Computed values

Formula & Symmetry & System & experiment & Theory & Remark & Result \\
\hline
Cs$_{2}$Li$_{3}$WAs$_{3}$Se & P2$_{1}$/c, monoclinic & - & - & DFT-r2SCAN & - & volume per atom 27.6 Å3/atom \\
Zr$_{3}$WOs$_{3}$ & R$\bar{3}$, rhombohedral & (3$\bar{2}$$\bar{1}$2) surface plane & - & DFT-r2SCAN & - & surface energy γ 2.53 J/m^2 \\
silver(I) iodide & P4/nmm, tetragonal & - & AgI (phase not stated): band gap = 2.8 eV (298 K) & HSE06+D3 & - & theoretical electronic band gap 1.82 eV \\
ilmenite-type zinc metatitanate & R$\bar{3}$, rhombohedral & - & - & r²SCAN+U & - & shear modulus 62 GPa; elastic modulus 168 GPa \\
K11Zn8InF28 & C2/m & - & - & r²SCAN+rVV10 & - & energy gain upon hole self-trapping 1.57 eV; depth of the in-gap state of the self-trapped hole 3.18 eV \\
SrLa$_{12}$Sn$_{2}$TcO$_{24}$ & R$\bar{3}$, rhombohedral & - & - & DFT-r2SCAN & the magnetic order is undecided & largest atomic magnetic moment 3.53 Bohr magnetons; magnetization 0.08 T; energy of the lowest non-ferromagnetic order relative to the ferromagnetic state 0.0 meV per magnetic atom \\
Pt$_{4}$In & P4/mmm, tetragonal & - & - & DFT-r2SCAN & - & elongation of the equilibrium morphology 1; equilibrium morphology flatness 1; weighted surface energy of the Wulff shape 1.52 J/m^2; formation energy at a particle size of 5 nm -0.142 eV atom⁻¹ \\
Ba$_{2}$CaSnTe$_{4}$ & R$\bar{3}$m, rhombohedral & - & - & DFT-r2SCAN & - & density ρ 5.13 g/cm^3; E$_{compound}$ − E$_{competing}$ phases 49 meV per atom; crystal binding energy relative to isolated atoms 3.87 eV atom⁻¹ \\
GaAl3O6 & R3 & neutral O vacancy, O-rich & - & DFT-r2SCAN & - & defect formation enthalpy ΔH$_{f}$ 6.04 eV \\
TiSi2 & I4/mmm & (110) surface & - & DFT-r2SCAN & - & surface energy γ 1.38 J/m^2 \\
TaNi6Te2 & Cmmm & - & - & DFT-r2SCAN & - & shear modulus 43 GPa; elastic modulus 115 GPa \\
Be$_{4}$TeSe$_{3}$ & Pmn2$_{1}$, orthorhombic & carriers: holes & - & HSE06 with spin-orbit coupling where it matters, averaged at 300 K, over all directions & - & average hole effective mass (HSE06) 0.51 m₀ \\
CsY$_{3}$Bi$_{2}$Se$_{2}$ & R$\bar{3}$m, rhombohedral & - & - & r²SCAN+rVV10 & - & volume per atom 31.9 Å3/atom \\
MgCN2 & R-3m & (01-12) surface & - & DFT-r2SCAN & - & E$_{vac}$ − E$_{VBM}$ 5.67 eV \\
IrPt14CuSi8 & P-42m & - & - & OFR2 & - & volume per atom 15.1 Å3/atom \\
Hf$_{2}$Ru$_{4}$SnGe & P4/mmm, tetragonal & - & - & DFT-r2SCAN & - & magnetic moment 0.00 Bohr magnetons per atom \\
HfTa2Au & P4/nmm & - & - & DFT-r2SCAN & - & volume per atom 18.7 Å3/atom \\
MgCoPt$_{2}$ & I4/mmm, tetragonal & - & - & DFT-r2SCAN & - & density ρ 13.61 g/cm^3; crystal binding energy relative to isolated atoms 4.92 eV atom⁻¹; total DOS at the Fermi energy 0.406 per eV per atom \\
EuZn$_{7}$V$_{16}$O$_{48}$ & C2/m, monoclinic & (010) surface plane & - & DFT-r2SCAN & - & work function 5.16 eV \\
Na$_{3}$Ga$_{3}$W$_{2}$O$_{12}$ & Ia$\bar{3}$d, cubic & - & - & DFT-r2SCAN & - & B$_{0}$ 108 GPa \\
Ruddlesden-Popper rubidium tetrachlorocadmate & - & (110) surface plane & - & r²SCAN+rVV10 & - & surface energy γ 0.28 J/m^2 \\
PrRu₂Si₂ & Fddd & (110) facet & - & DFT-r2SCAN & - & surface energy γ 1.64 J/m^2 \\
calcium hafnate & P4$_{2}$mc, tetragonal & - & - & r²SCAN+U, scaled to measurement & - & Mn²⁺ emission energy (r2SCAN+U) 1.77 eV \\
RbNbTe$_{2}$ & P6$_{3}$/mmc, hexagonal & (10$\bar{1}$2) surface plane & - & DFT-r2SCAN & - & surface energy γ 0.29 J/m^2 \\